Computed values

Calculations on the reaction Ru(cymene)(chd) → C16H21Ru* + H* (by C-H scission; Ru(cymene)(chd) = (1,3-cyclohexadiene)(p-cymene)ruthenium) at a full inhibitor layer of acetylacetone (enol) (bound by Hacac → C5H7O2* + ½ H2; 2.5 per nm²) on bare Ru(0001) slab (1.57 nm² cell) with rev-vdW-DF2//r2SCAN+rVV10 (remark: not checked against measurements; a spectator ligand has slipped on or left its metal; other bonds change too; the inhibitors move aside, over an unknown barrier) yield a reaction energy (from the separated reactants to the adsorbed products) of -0.13 eV. Calculations on a Ga atom (bonded to 4 O; 2.78 Å from the defect) at an O vacancy holding one H (charge -1; as H on metal; the missing O was bonded to 1 In, 1 Ga and 1 Zn; nearest metals In at 1.7 Å, Ga at 1.8 Å, Zn at 2.1 Å, Zn at 2.8 Å and Ga at 3.1 Å) in a-InGaZnO$_4$ model prepared by cooling at 3 K/ps with DFT (r2SCAN) (remark: such values missed their lab check; a learned potential made the glass; metals trap two of the electrons, and in HSE06 such forms are almost never as stable as charge +1) yield a quadrupole coupling C_Q of ⁷¹Ga of 31.7 MHz and a field-gradient asymmetry η of 0.83. Calculations on the magnesium-boron pair (Mg$_{Si}$–B$_{Si}$) in α-quartz SiO$_2$ (charge 0, C1 symmetry, local vibrational mode: the highest of 4) with PBEsol at r2SCAN's lattice (remark: its lab check passed, but had no case like this) yield a harmonic wavenumber of 1368 cm-1. Calculations on trimethyl(pyrrolidino)silane adsorbed on diamond(100)-(2×1), with one H on each dimer atom (coverage 0.99 per nm², intact) with r2SCAN+rVV10 yield a net Bader charge on the adsorbate of -0.01 e and a vacuum level shift on adsorption of -0.13 eV. With r2SCAN+rVV10, we obtain for a gadolinium-on-molybdenum substitution (Gd$_{Mo}$) in 2H-MoS$_2$ (remark: the spin is unsure) a unpaired electrons outside 4f shells (charge 0) of 1, a unpaired electrons outside 4f shells (charge -2) of 1 and a unpaired electrons outside 4f shells (charge -3) of 0.0. Calculations on gaseous GaCl2(OH2) (name: aquadichlorogallium) with ωB97M-V//ωB97X-D3(BJ) yield a Ga 4s share of the orbital emptied by vertical ionization of 39 %, a Cl 3p share of the orbital emptied by vertical ionization of 32 %, a Ga 4p share of the orbital emptied by vertical ionization of 19 %, a share of the orbital emptied by vertical ionization that lies outside the free atoms' occupied shells of 7 % and a root-mean-square radius of the orbital emptied by vertical ionization of 1.9 Å. With scalar-relativistic ωB97M-V, we obtain for an isolated pair of neutral B and Pb atoms (lowest electronic state found, classical scattering by the repulsive part of the potential, by centre-of-mass energy) (remark: not checked against measurements) a momentum-transfer cross section (at 100 eV) of 2.88 Å², a momentum-transfer cross section (at 300 eV) of 1.66 Å², a momentum-transfer cross section (at 1000 eV) of 0.801 Å² and a momentum-transfer cross section (at 3000 eV) of 0.360 Å². With r2SCAN+rVV10//rev-vdW-DF2, we obtain for cyclo[C(CH2CH3)CH2CH2CH2CH] adsorbed on Si-terminated IrSi(011) (axes b < a < c) (remark: the same calculation in rev-vdW-DF2 missed its lab check) an adsorption energy (negative if bound) of -1.46 eV and a formation energy (against CH4(g) and H2(g)) of 5.20 eV. Calculations on the reaction SiClOH* → OH* + SiCl* on Mo/Si-terminated tetragonal MoSi2(110) with harmonic transition-state theory on rev-vdW-DF2 (remark: this method missed its lab check on barriers) yield a log10 of the forward rate constant in s⁻¹ (200 °C) of 3.0, a log10 of the forward rate constant in s⁻¹ (300 °C) of 4.5, a log10 of the forward rate constant in s⁻¹ (400 °C) of 5.6 and a log10 of the backward rate constant in s⁻¹ (300 °C, per site at unit coverages) of 6.5. Calculations on cerium-doped R3m InGaZnO$_4$ with a dopant concentration of 3.1×10²¹ cm⁻³ (25% of the gallium sites) (crystal with Ga and Zn in separate layers, periodic array of neutral dopants, at the undoped r2SCAN lattice, no spin-orbit coupling) with DFT (r2SCAN) (remark: not checked against measurements; its carriers are neither clearly free nor bound) yield a shift of the valence band edge on doping (aligned at the host's cores) of -0.037 eV, a spectral weight kept by the valence band edge of 88 %, a share of the valence band edge on Ce of 0.5 % and a spin splitting of the valence band edge (minority minus majority) of 0.005 eV. Calculations on one Li atom on free-standing monolayer 1H-WS2 with two S vacancies, one in each face and as close as they can be (where it lands) with r2SCAN+rVV10 yield a Bader charge of Li of 0.92 e, a Hirshfeld moment of Li of 0.01 μB, a net spin moment of 1 μB and a shortest Li-W distance of 2.93 Å. Calculations on the fcc Rh(111) / 7 atomic planes of bcc W(110) / fcc Rh(111) junction (listed from the bottom up, matched at 6:5:6 surface cells, strained by up to 2.6%, each crystal's close-packed rows turned from the last one's by 19° then 19°, the two leads twinned) with LAK + Landauer transport (remark: the same calculation in r2SCAN missed its lab check on sharp joins of pure metals; an idealized interface) yield a specific resistance of 2.62 fΩ m², a mean electron reflection probability of 85.5 % and a Landauer conductance per area of 0.3268 ×10¹⁵ S/m².